Calculated properties

formula & space group & system & experiment & theory & remark & ionization energy [eV] \\
\hline
Zn$_5$S$_4$Se(100) slab & No. 44 & 7.7 Å thick & - & DFT (LDA) & - & 6.01 \\
MoWTe$_4$ & No. 59 & 2D slab, N = 2 layers & - & DFT-r2SCAN & - & 4.86 \\
GaAlN$_2$(100) slab & No. 29 & 5.5 Å thick & - & DFT-PBE & - & 5.62 \\
zinc-blende CdTe & F-43m & (110) surface, 11.7 Å film & ionisation energy 5.78 eV ((110) face, photothreshold) & DFT-HSE06 & - & 5.77 \\
BiSb$_3$Se$_3$Te$_3$ & No. 6 & 2D slab, N = 3 layers & - & r²SCAN+D3(BJ) & doubtful & 4.41 \\
AgBP2S6 & C2 & sheet, 1 layer & - & rVV10 & - & 5.82 \\
ZrHfO$_4$(010) slab & No. 59 & 7.1 Å thick & - & DFT-PBEsol & - & 5.85 \\
Al5P3N2 & R3m & (11-20) surface, 7.2 Å film & - & DFT-PBE & - & 5.45 \\